First-principles data

1. 2H-MoS2 (space group P63/mmc), C on S's site next to C on S's site, 2H polytype, at the measured lattice, charge -2, atom: S with 3 Mo at 2.39 to 2.42 Å, 3.2 Å from the defect: r2SCAN ground-state Bader charge of S -0.68 e, change in S Bader charge relative to the perfect crystal -0.05 e
2. Si (space group Fd-3m), cleavage fracture on a (111) plane decorated with S_Si substitutional defects, 1.95 S atoms/nm² (1 per 4 primitive surface cells), charge-neutral supercell, cleaved between atomic layers 2.36 Å apart, S on the relaxed cleavage surface: r2SCAN Bader charge on S -1.16 e, shortest sulfur-silicon distance 2.36 angstrom, S height above the topmost host atom -0.41 angstrom
3. SiO2(101) (α-cristobalite, single SiOH: 4.9 nm⁻²), S atom (in Br2HHfS; bonded to H and Hf; accepting an H bond from O) of the adsorbed product of the step O-HfBr3* + H2S → O-HfBr2(SH)* + HBr (earlier: HfBr4 binds at O-H and loses Br as HBr), coverage 0.61 × 10¹⁴ cm⁻²: r2SCAN on r2SCAN+rVV10 geometries (remark: the product may have lower forms) ground-state Bader charge of S -0.52 e, Bader charge of S with the core hole (hole charge included) -0.29 e, adsorbate's uptake of Bader electrons in response to core ionisation (overstates the charge transfer) 0.16
4. ZnO (zinc oxide), substitutional sodium on the zinc site neighboring substitutional sulfur on the oxygen site, charge +3, atom: S with 2 O at 1.63 Å, 1 Zn at 2.38 Å and 1 Na at 2.65 Å, part of the defect: r2SCAN ground-state Bader charge of S 1.08 e